DFT results

niobium diffusion in bulk body-centered cubic molybdenum; r²SCAN (remark: this method missed its lab check); energy of the substitutional Nb above the most stable state of Nb there 0.00 eV; energy of the pair of substitutional Nb and a vacancy on Mo sites above the most stable state of Nb there 3.05 eV
Nb diffusing along the (11-21)[1-100] STGB of hcp Ru; RPBE (remark: the same calculation in r2SCAN missed its lab check); energy of the substitutional Nb above the most stable state of Nb there 0.00 eV; energy of the pair of substitutional Nb and a vacancy on Ru sites above the most stable state of Nb there 1.54 eV